Fr2KInF6 (#225) / DFT-r2SCAN / calculated min. direct gap 6.43 eV / calculated Eg^SOC 6.20 eV / calculated minimum direct band gap with spin-orbit coupling 6.20 eV
Cs2TcI2Br4 (I4/mmm) / DFT-HSE06 / calculated min. direct gap 2.30 eV
TiSnGeO6 (P-31c) / DFT-HSE06 / calculated min. direct gap 4.39 eV / calculated Eg^SOC 4.09 eV / calculated minimum direct band gap with spin-orbit coupling 4.39 eV
MnP2O6 (manganese(II) metaphosphate) (#15) / DFT-HSE06 / calculated min. direct gap 5.58 eV